DFT results

1. Ba3Ca (space group P4/mmm, #123): PBEsol (remark: doubtful) avg. Fermi velocity vF 2.175 10⁵ m/s
2. CoPTe (space group Pca21): SevenNet-0 (machine-learned potential) (remark: without LO-TO splitting) ω_max(Γ) 273 cm-1
3. zeta′-SnAu$_{5}$, Re-for-Sn substitution, substitution level 1/4: HISS DOS within ~0.4 eV of EF 0.311 states/eV per atom
4. Ba2CuGa3Ge4 (space group C222, #21), In_Ga (4-fold site), 1 of 9 replaced: r²SCAN+rVV10 DOS within ~0.4 eV of EF 0.273 states/eV per atom
5. Ta3Mo, film with its surfaces parallel to the (100) planes, around 9 Å thick, {110} surface in the parent cubic setting: PBEsol cell length a 4.547 Å, length of lattice vector b 6.518 Å, mean nearest-neighbor separation 2.702 Å, thickness between the outermost atoms 6.701 Å
6. K2NiCl4 (space group I4/mmm, #139), (001) slab, d_slab = 15.0 Å: r²SCAN+rVV10 net magnetization 0.3 Bohr magnetons per atom
7. beta-Al2TiO5 (space group Cmcm), Ta substituting for Ti, 1 in 6: r²SCAN+rVV10 M_tot per cell 1 μB, highest spin magnetic moment among all atomic sites 0.170 μB
8. Ag5Al7 (space group Pm, #6): HSE06 DOS within ~0.4 eV of EF 0.217 states/eV per atom